Relaxed structures from a DFT study of the ligand transfer F* + SiCl2(CH3)2 → Cl* + SiFCl(CH3)2, which hands Cl to a top La atom (originally bonded to 9 F) on LaF3(0001)

They can include metastable forms and reference structures, such as a clean host or a free molecule. Learned potentials proposed many of the starting structures, and made any amorphous part.

A slab (C2Cl2F81H6La27Si), relaxed in r2SCAN+rVV10 with the first 24 atoms held:
119
Lattice="12.3864 0 0 6.1932 10.727 0 0 0 27.5" pbc="T T F"
F 9.851 0.834 6.003
F 6.738 0.966 6.004
F 1.99 1.778 6.003
F 3.66 4.408 6.004
F 12.938 4.535 6
F 8.18 5.353 6.004
F 9.845 7.982 6
F 6.738 8.114 6.003
F 14.376 8.937 6
F 10.323 3.577 6.57
F 16.513 7.152 6.57
F 10.322 10.725 6.57
F 0 0 7.025
F 6.193 3.575 7.03
F 12.386 7.151 7.018
La 8.314 2.275 7.205
La 4.007 2.389 7.205
La 12.455 2.486 7.204
La 14.505 5.848 7.205
La 10.198 5.968 7.205
La 6.259 6.062 7.205
La 8.312 9.424 7.204
La 16.392 9.543 7.204
La 12.455 9.638 7.205
F 8.266 -0.001 8.009
F 14.445 3.57 8.001
F 8.254 7.159 8.007
F 2.278 0.898 8.413
F 5.838 1.173 8.411
F 10.476 1.521 8.413
F 8.451 4.473 8.397
F 12.03 4.731 8.417
F 4.287 5.079 8.425
F 14.658 8.048 8.423
F 5.828 8.308 8.406
F 10.47 8.68 8.421
F 8.144 2.131 9.605
F 12.667 2.361 9.62
F 3.945 2.615 9.619
F 14.34 5.664 9.604
F 6.476 5.995 9.605
F 10.139 6.198 9.583
F 8.09 9.327 9.61
F 12.681 9.58 9.602
F 16.412 9.781 9.623
F 4.153 0.001 10.421
F 10.32 3.594 10.386
F 16.495 7.128 10.4
F 6.191 3.583 10.739
F 12.391 7.146 10.696
La 2.117 1.199 10.844
La 6.212 1.156 10.833
La 10.289 1.24 10.837
La 12.398 4.729 10.835
La 8.289 4.803 10.802
La 6.17 8.293 10.825
La 10.292 8.356 10.845
La 14.475 8.366 10.848
La 4.079 4.77 10.865
F 12.379 0.002 10.973
F 8.245 7.181 11.235
F 14.433 3.555 11.318
F 14.485 10.721 11.26
F 10.499 5.778 12.023
F 4.294 2.181 12.091
F 12.067 2.464 12.078
F 8.376 2.648 12.071
F 5.89 5.958 12.082
F 14.534 6.201 12.062
F 16.614 9.184 12.091
F 12.146 9.449 12.07
F 8.473 9.776 12.071
F 8.194 5.318 13.149
F 6.689 0.989 13.179
F 10.178 0.886 13.275
F 1.871 1.439 13.288
F 3.757 4.491 13.309
F 12.624 4.806 13.307
F 10.138 8.085 13.288
F 6.543 8.353 13.279
F 14.316 8.575 13.317
F 4.201 0.075 13.694
F 10.203 3.58 13.676
F 4.177 7.018 13.81
F 6.203 3.589 14.131
La 10.26 5.858 14.424
La 8.28 2.318 14.486
La 4.045 2.364 14.51
La 12.206 2.475 14.466
La 14.495 5.976 14.482
La 6.311 6.057 14.478
La 16.526 9.356 14.47
La 8.417 9.634 14.465
La 12.35 9.652 14.494
F 12.357 7.174 14.679
F 12.381 0.012 14.783
F 14.293 3.568 15.05
F 8.332 7.243 15.126
F 14.515 10.652 15.108
F 8.386 4.514 15.533
F 5.901 1.209 15.568
F 2.617 0.874 15.727
F 10.297 1.832 15.714
F 11.642 4.479 15.712
F 15.044 7.958 15.716
F 5.699 8.068 15.719
F 10.398 9.081 15.693
Cl 4.375 4.869 16.308
F 13.712 6.029 17.01
Cl 12.811 8.762 17.771
H 16.093 7.724 17.914
Si 13.783 7.009 18.298
C 15.532 7.321 18.755
H 16.004 6.384 19.057
H 11.754 5.991 19.218
C 12.761 6.186 19.589
H 15.582 8.021 19.592
H 13.212 5.233 19.872
H 12.682 6.808 20.483

A slab (C2Cl2F81H6La27Si), relaxed in r2SCAN+rVV10 with the first 24 atoms held:
119
Lattice="12.3864 0 0 6.1932 10.727 0 0 0 27.5" pbc="T T F"
F 9.851 0.834 6.003
F 6.738 0.966 6.004
F 1.99 1.778 6.003
F 3.66 4.408 6.004
F 12.938 4.535 6
F 8.18 5.353 6.004
F 9.845 7.982 6
F 6.738 8.114 6.003
F 14.376 8.937 6
F 10.323 3.577 6.57
F 16.513 7.152 6.57
F 10.322 10.725 6.57
F 0 0 7.025
F 6.193 3.575 7.03
F 12.386 7.151 7.018
La 8.314 2.275 7.205
La 4.007 2.389 7.205
La 12.455 2.486 7.204
La 14.505 5.848 7.205
La 10.198 5.968 7.205
La 6.259 6.062 7.205
La 8.312 9.424 7.204
La 16.392 9.543 7.204
La 12.455 9.638 7.205
F 8.256 -0.001 8.028
F 2.066 3.577 8.032
F 8.257 7.151 8.031
F 2.288 0.918 8.419
F 5.84 1.128 8.408
F 10.449 1.529 8.41
F 8.497 4.486 8.413
F 12.038 4.706 8.404
F 4.249 5.105 8.398
F 14.67 8.071 8.405
F 5.841 8.288 8.407
F 10.45 8.681 8.407
F 8.074 2.179 9.606
F 12.649 2.32 9.616
F 4.063 2.645 9.608
F 14.258 5.774 9.604
F 6.456 5.879 9.584
F 10.265 6.225 9.597
F 8.07 9.339 9.609
F 12.647 9.472 9.626
F 16.431 9.8 9.606
F 4.116 0.002 10.334
F 4.135 7.155 10.324
F 10.328 3.572 10.356
La 6.168 1.152 10.835
La 10.301 1.228 10.845
La 12.371 4.73 10.835
La 4.115 4.805 10.811
La 8.293 4.764 10.839
La 6.184 8.305 10.831
La 14.501 8.338 10.831
La 10.296 8.382 10.842
La 2.097 1.188 10.874
F 6.194 3.566 11.02
F 6.19 10.72 11.043
F 12.389 7.164 11.052
F 8.262 7.147 11.227
F 2.078 3.579 11.258
F 14.442 10.718 11.266
F 10.317 5.66 12.038
F 5.952 6.088 12.01
F 4.149 2.045 12.072
F 12.159 2.495 12.089
F 8.506 2.563 12.056
F 14.718 6.12 12.054
F 16.557 9.225 12.056
F 8.516 9.699 12.079
F 12.042 9.712 12.1
F 4.319 4.456 13.203
F 12.582 5.059 13.218
F 10.245 0.89 13.251
F 1.826 1.281 13.322
F 6.436 1.378 13.279
F 8.012 4.882 13.284
F 10.292 8.048 13.282
F 6.501 8.383 13.259
F 14.168 8.511 13.258
F 16.475 7.145 13.644
F 10.383 3.549 13.682
F 4.057 0.042 13.84
La 10.374 5.818 14.437
La 6.062 6.014 14.415
La 4.209 2.355 14.462
La 8.409 2.442 14.466
La 12.348 2.391 14.52
La 14.498 6.059 14.459
La 16.459 9.416 14.454
La 8.329 9.497 14.519
La 12.259 9.633 14.496
F 14.486 3.651 14.601
F 6.146 10.642 14.76
F 8.234 0.01 14.929
F 8.273 7.068 14.911
F 12.37 7.194 14.936
F 6.26 3.6 14.969
F 11.996 4.485 15.649
F 4.089 5.307 15.619
F 5.571 8.008 15.642
F 5.691 0.936 15.706
F 10.358 1.742 15.682
F 8.918 4.421 15.719
F 14.938 8.053 15.696
F 10.348 8.931 15.71
Cl 2.279 1.167 16.32
F 7.85 8.751 17.027
H 7.319 5.557 17.08
H 10.006 6.328 17.562
H 5.882 6.548 17.551
C 6.877 6.209 17.843
H 10.442 7.984 18.047
Si 8.018 7.621 18.177
C 9.794 7.136 18.269
H 6.774 5.6 18.743
H 10.033 6.757 19.264
Cl 7.45 8.588 19.889
